Al3As2Sb (I-4m2), +2.25% isotropic strain within the (110) plane | DFT-r2SCAN | E_strained − E_unstrained: 8.111 meV/atom | average in-plane stress (σ_xx + σ_yy)/2 (tensile > 0): 2.261 GPa
Na2ThP2 (P-3m1), +4.5% [0001] uniaxial strain, lateral dimensions fixed | r2SCAN+SOC | E_strained − E_unstrained: 8.595 meV/atom | uniaxial stress (tension positive): 2.219 GPa
Zr3S2Se4 (R3), +2% uniaxial strain along [0001], other dimensions held | PET-OMat-S+D3(BJ) (machine-learned potential) | E_strained − E_unstrained: 1.400 meV/atom | uniaxial stress (tension positive): 0.885 GPa
PtSeSO8 (Cm), +0.8% isotropic strain within the (010) plane | rev-vdW-DF2 | E_strained − E_unstrained: 0.345 meV/atom | average in-plane stress (σ_xx + σ_yy)/2 (tensile > 0): 0.490 GPa
Sr2Sb2O7 (Imma), -0.8% biaxial strain in the (001) plane | DFT-r2SCAN | E_strained − E_unstrained: 1.779 meV/atom | average in-plane stress (σ_xx + σ_yy)/2 (tensile > 0): -2.646 GPa
BAlAs2 (Pmm2), -1.5% biaxial strain in the (001) plane | SCAN+rVV10 | E_strained − E_unstrained: 4.863 meV/atom | average in-plane stress (σ_xx + σ_yy)/2 (tensile > 0): -2.962 GPa
BSi2As (I-42d), +1.5% isotropic strain within the (001) plane | PBEsol+D3 | E_strained − E_unstrained: 4.680 meV/atom | average in-plane stress (σ_xx + σ_yy)/2 (tensile > 0): 3.029 GPa
ordered Zn0.5Hg0.5Se (Cm), +2% strain applied along the [001] axis | DFT-r2SCAN | E_strained − E_unstrained: 1.783 meV/atom | uniaxial stress (tension positive): 1.116 GPa
Ba2CuAu (P63/mmc), -0.75% uniaxial strain along [1-100] | CHGNet 0.3.0 (machine-learned potential) | E_strained − E_unstrained: 0.134 meV/atom | uniaxial stress (tension positive): -0.145 GPa
Au3Cu5 (Cmmm), -1.2% biaxial strain in the (001) plane | EAM (force field) | E_strained − E_unstrained: 1.918 meV/atom | average in-plane stress (σ_xx + σ_yy)/2 (tensile > 0): -1.946 GPa
ceria (CeO2), +1.5% [001] uniaxial strain, lateral dimensions fixed | DFT-PBEsol | E_strained − E_unstrained: 2.854 meV/atom | uniaxial stress (tension positive): 5.207 GPa
BaPbBO3Br (P3), +2.4% isotropic strain within the (0001) plane | r2SCAN-L | E_strained − E_unstrained: 5.576 meV/atom | average in-plane stress (σ_xx + σ_yy)/2 (tensile > 0): 1.889 GPa
TiSi2C3 (P3m1), biaxially strained by +1% in the (10-10) plane, cell otherwise fixed | DFT-r2SCAN | E_strained − E_unstrained: 3.416 meV/atom | average in-plane stress (σ_xx + σ_yy)/2 (tensile > 0): 4.914 GPa
KNa2ZnH5 (Immm), -1.5% isotropic strain within the (001) plane | DFT-PBEsol | E_strained − E_unstrained: 1.318 meV/atom | average in-plane stress (σ_xx + σ_yy)/2 (tensile > 0): -1.136 GPa
SrCaZnAs2 (Cmc21), biaxially strained by +1.6% in the (100) plane, cell otherwise fixed | DFT-PBEsol | E_strained − E_unstrained: 3.974 meV/atom | average in-plane stress (σ_xx + σ_yy)/2 (tensile > 0): 1.585 GPa
Sc6AlN7 (Immm), biaxially strained by +1.6% in the (001) plane, cell otherwise fixed | DFT-r2SCAN (remark: doubtful: two programs disagree under PBEsol) | E_strained − E_unstrained: 9.318 meV/atom
Cs2K2ZnP2 (R-3m), biaxially strained by +1.5% in the (11-20) plane, cell otherwise fixed | DFT-r2SCAN | E_strained − E_unstrained: 1.954 meV/atom | average in-plane stress (σ_xx + σ_yy)/2 (tensile > 0): 0.521 GPa
In4AsPBi2 (I-4), -0.75% biaxial strain in the (001) plane | DFT-PBEsol | E_strained − E_unstrained: 0.662 meV/atom | average in-plane stress (σ_xx + σ_yy)/2 (tensile > 0): -0.447 GPa
ordered GaSe0.5S0.5 (R3m), +0.5% strain applied along the [1-100] axis | r2SCAN+D3(BJ) | E_strained − E_unstrained: 0.185 meV/atom | uniaxial stress (tension positive): 0.513 GPa
PbB2SnO6 (R-3), +1% uniaxial strain along [0001] | LAK | E_strained − E_unstrained: 0.167 meV/atom | uniaxial stress (tension positive): 0.767 GPa
Sc2InAlN4 (R3m), biaxially strained by +2.25% in the (0001) plane, cell otherwise fixed | PET-OMAD-S (machine-learned potential) | E_strained − E_unstrained: 16.32 meV/atom | average in-plane stress (σ_xx + σ_yy)/2 (tensile > 0): 10.40 GPa
Zn2Ga3AlO8 (R-3m), +1.5% isotropic strain within the (0001) plane | DFT-PBEsol | E_strained − E_unstrained: 5.425 meV/atom | average in-plane stress (σ_xx + σ_yy)/2 (tensile > 0): 5.599 GPa
KTaO3 (Pm-3m), +2% uniaxial strain along [111] | PET-OMAD-S (machine-learned potential) | E_strained − E_unstrained: 3.696 meV/atom | uniaxial stress (tension positive): 4.717 GPa
InAl3Ga3P4Sb3 (Cm), +1.5% isotropic strain within the (001) plane | SevenNet-0+D3(BJ) (machine-learned potential) | E_strained − E_unstrained: 2.804 meV/atom | average in-plane stress (σ_xx + σ_yy)/2 (tensile > 0): 1.241 GPa
RbPtO6Cl (P312), -0.5% uniaxial strain along [0001] | DFT-r2SCAN | E_strained − E_unstrained: 0.072 meV/atom | uniaxial stress (tension positive): -0.314 GPa
MgAg2SnSe4 (I-42m), -0.5% isotropic strain within the (100) plane | AM05 | E_strained − E_unstrained: 0.179 meV/atom | average in-plane stress (σ_xx + σ_yy)/2 (tensile > 0): -0.195 GPa
Ba2HfSe4 (I4/mmm), +0.5% isotropic strain within the (001) plane | mBEEF | E_strained − E_unstrained: 0.419 meV/atom | average in-plane stress (σ_xx + σ_yy)/2 (tensile > 0): 0.524 GPa
HfFeIrIn (F-43m), +2.4% isotropic strain within the (110) plane | DFT-HSE06 | E_strained − E_unstrained: 22.23 meV/atom | average in-plane stress (σ_xx + σ_yy)/2 (tensile > 0): 8.833 GPa
HgIn4Sb4S (R3m), +1% strain applied along the [1-100] axis | DFT-r2SCAN | E_strained − E_unstrained: 0.465 meV/atom | uniaxial stress (tension positive): 0.457 GPa
Mg2Si2PSbAs2 (C2), -3% isotropic strain within the (001) plane | DFT-r2SCAN | E_strained − E_unstrained: 15.66 meV/atom | average in-plane stress (σ_xx + σ_yy)/2 (tensile > 0): -3.501 GPa
Ba2IrNiO6 (Fm-3m), +2% isotropic strain within the (001) plane | DFT-HSE06 (remark: doubtful: two programs disagree under PBEsol) | E_strained − E_unstrained: 6.589 meV/atom | average in-plane stress (σ_xx + σ_yy)/2 (tensile > 0): 3.905 GPa
YPd (Cmcm), +2.4% strain applied along the [010] axis | DFT-PBEsol (remark: doubtful) | E_strained − E_unstrained: 3.528 meV/atom